DFT results

According to PET-OMat-S+D3(BJ) (machine-learned potential), monoclinic WMoSSe3 in Cm, no. 8 ([010], [100] shear strain component = +5.4%) has an energy relative to the unstrained cell of 3.394 meV/atom and a shear stress of 1.019 GPa.
According to PBE, SbTe3 in R3m (at 8 GPa) has a density of states within about 0.2 eV of the Fermi level of 0.562 states/eV per atom and a mean Fermi velocity of 9.140 10⁵ m/s.
According to LDA, orthorhombic AlB5N6 in Amm2, no. 38 has a calculated smallest direct gap of 2.942 eV.
According to PBE, HfSi5C6 in P3m1 has a density of 4.757 g/cm³, a mean distance to the nearest neighbour of 1.921 Å, a lattice constant a of 3.159 Å, a lattice constant c of 15.79 Å and a mean distance from the Hf site to its 4 nearest neighbours of 2.113 Å.
At the rev-vdW-DF2 level, a two-dimensional (2D) nanosheet of MoS2 shows an electron affinity of 4.40 eV.
At the r2SCAN level, orthorhombic PbGe7 in Pmm2, no. 25 shows a lattice constant a of 4.112 Å, a lattice constant b of 8.262 Å, a lattice constant c of 5.858 Å, a density of 5.971 g/cm³, a mean distance to the nearest neighbour of 2.493 Å and a shortest distance from Ge to its first shell of neighbours of 2.447 Å.
At the HSE06@PBE level, rhombohedral GeSi5N8 in R-3m, no. 166 ((0001) plane strained biaxially by +1.5%) shows a calculated band gap of 3.47 eV.
At the BLYP level, Hg4ZnSe5 in R3m (-0.5% biaxial strain in the (0001) plane) shows a volume of 29.9 Å³/atom.
At the MACE-MPA-0 (machine-learned potential) level, monoclinic Ge2Sc2Te5 in Cm, no. 8 shows a volume of 29.8 Å³/atom.
According to PBE+D3(BJ), orthorhombic BeBrCl in Ima2, no. 46 (uniaxial [001] strain of +2%) has a mean electron effective mass of 0.41 m_e.
According to PBEsol, orthorhombic ZrTaNbN3 in Amm2, no. 38 (uniaxial [100] strain of +0.75%) has a density of states within about 0.4 eV of the Fermi level of 0.323 states/eV per atom, an energy relative to the unstrained cell of 0.918 meV/atom and a uniaxial stress, positive in tension of 4.006 GPa.
According to Stillinger-Weber (force field), trigonal HgZn3S2Se2 in P3m1, no. 156 (remark: without LO-TO splitting) has a highest zone-center phonon frequency of 432 cm-1.